Simulation summary

- AlN, silicon incorporated on the aluminum sublattice paired with a nitrogen-site vacancy ($\mathrm{Si_{Al}}$–$\mathrm{V_{N}}$), charge -1, spin 1/2, about Cs symmetry, nucleus: N with 4 Al at 1.86 to 1.93 Å, 3.52 Å from the atom with the most spin, mean of 2 alike: HSE06 atomic p spin population ρ$_{p}$ (PAW sphere) 0.030 electrons
- ferroelectric orthorhombic HfO$_{2}$, magnesium incorporated on the hafnium sublattice paired with tantalum incorporated on the hafnium sublattice ($\mathrm{Mg_{Hf}}$–$\mathrm{Ta_{Hf}}$), charge 0, spin 1/2, about C1 symmetry, nucleus: O with 3 Hf at 2.05 to 2.15 Å, 2.76 Å from the atom with the most spin: HSE06 (remark: this charge is never the stable one; the electron may be partly the host's own) atomic p spin population ρ$_{p}$ (PAW sphere) 0.021 electrons
- h-BN [P63/mmc], Be on B's site next to a vacancy of N, at the measured lattice, charge -1, spin 1/2, about C2v symmetry, nucleus: N with 3 B at 1.44 to 1.45 Å, 3.35 Å from the atom with the most spin, mean of 4 alike: HSE06 atomic p spin population ρ$_{p}$ (PAW sphere) 0.004 electrons
- Si2N2O [Cmc21], vanadium (V, which isn't a vacancy) on Si's site, charge 0, spin 1/2, about C1 symmetry, nucleus: O with 1 Si at 1.62 Å and 1 V at 1.75 Å, 1.75 Å from the atom with the most spin: HSE06 atomic p spin population ρ$_{p}$ (PAW sphere) -0.006 electrons
- m-O$_{2}$Zr, hafnium incorporated on the zirconium sublattice paired with magnesium incorporated on the zirconium sublattice ($\mathrm{Hf_{Zr}}$–$\mathrm{Mg_{Zr}}$), charge -1, spin 1/2, about C1 symmetry, nucleus: O with 1 Mg at 2.18 Å, 1 Zr at 2.20 Å and 1 Hf at 2.23 Å, with the most spin: HSE06 (remark: this charge is never the stable one) atomic p spin population ρ$_{p}$ (PAW sphere) 0.690 electrons
- theta-Al$_{2}$O$_{3}$, fluorine incorporated on the oxygen sublattice paired with fluorine incorporated on the oxygen sublattice ($\mathrm{F_{O}}$–$\mathrm{F_{O}}$), charge -1, spin 1/2, on the O site with 3 Al at a mean 1.83 Å and the O site with 3 Al at a mean 1.79 Å, about C1 symmetry, nucleus: O with 3 Al at 1.75 to 1.90 Å, 3.06 Å from the atom with the most spin: HSE06 atomic p spin population ρ$_{p}$ (PAW sphere) 0.021 electrons
- HfO$_{4}$Zr [Pc], tungsten incorporated on the hafnium sublattice paired with a zirconium-site vacancy ($\mathrm{W_{Hf}}$–$\mathrm{V_{Zr}}$), polar orthorhombic phase, Hf and Zr in alternate (001) planes, charge -1, spin 1/2, about C1 symmetry, nucleus: O with 2 Hf at 2.16 to 2.29 Å, 2 Zr at 2.18 to 2.27 Å and 1 O at 2.22 Å, 2.22 Å from the atom with the most spin: HSE06 (remark: this charge is never the stable one) atomic p spin population ρ$_{p}$ (PAW sphere) 0.141 electrons
- GaN, zinc incorporated on the gallium sublattice paired with interstitial fluorine ($\mathrm{Zn_{Ga}}$–$\mathrm{F_{i}}$), charge -1, spin 1/2, about Cs symmetry, nucleus: N with 3 Ga at 1.89 to 1.94 Å, with the most spin: HSE06 atomic p spin population ρ$_{p}$ (PAW sphere) 0.540 electrons
- β-Ga$_{2}$O$_{3}$, lithium incorporated on the gallium sublattice ($\mathrm{Li_{Ga}}$), charge +1, spin 3/2, on the Ga site with 4 O at a mean 1.84 Å, about Cs symmetry, nucleus: O with 1 Li at 1.93 Å and 2 Ga at 2.03 Å, with the most spin: HSE06 (remark: the ground state is unsure) atomic p spin population ρ$_{p}$ (PAW sphere) 0.730 electrons
- anatase O$_{2}$Ti, zinc incorporated on the titanium sublattice ($\mathrm{Zn_{Ti}}$), charge -1, spin 1/2, about C2v symmetry, nucleus: Ti with 6 O at 1.84 to 2.07 Å, 2.07 Å from the atom with the most spin, mean of 2 alike: HSE06 (remark: this charge is never the stable one) atomic p spin population ρ$_{p}$ (PAW sphere) -0.003 electrons, d-orbital spin population in the atom's PAW sphere -0.021 electrons
- low quartz (O$_{2}$Si), hafnium incorporated on the silicon sublattice paired with tin incorporated on the silicon sublattice ($\mathrm{Hf_{Si}}$–$\mathrm{Sn_{Si}}$), charge -1, spin 1/2, about C1 symmetry, nucleus: O with 1 Si at 1.58 Å and 1 Sn at 2.02 Å, 2.02 Å from the atom with the most spin: HSE06 (remark: a lower, rearranged state exists) atomic p spin population ρ$_{p}$ (PAW sphere) 0.123 electrons
- β-Si3N4 [P63/m], Pd on Si's site, charge -1, spin 3/2, about Cs symmetry, nucleus: N with 2 Si at 1.68 Å and 1 Pd at 1.95 Å, 1.95 Å from the atom with the most spin: HSE06 (remark: the ground state is unsure) atomic p spin population ρ$_{p}$ (PAW sphere) 0.239 electrons
- cubic Y2O3 [Ia-3], Zr on Y's site next to Zr on Y's site, charge -1, spin 1/2, on the Y site with 6 O at a mean 2.28 Å and the Y site with 6 O at a mean 2.28 Å, about C1 symmetry, nucleus: O with 2 Zr at 2.16 to 2.33 Å and 2 Y at 2.27 to 2.30 Å, 2.16 Å from the atom with the most spin: HSE06 atomic p spin population ρ$_{p}$ (PAW sphere) 0.009 electrons
- hexagonal La$_{2}$O$_{3}$ [P$\bar{3}$m1], iron incorporated on the lanthanum sublattice ($\mathrm{Fe_{La}}$), charge +2, spin 7/2, about Cs symmetry, nucleus: O with 1 Fe at 1.91 Å and 3 La at 2.48 to 2.62 Å, 1.91 Å from the atom with the most spin, mean of 2 alike: HSE06 atomic p spin population ρ$_{p}$ (PAW sphere) 0.152 electrons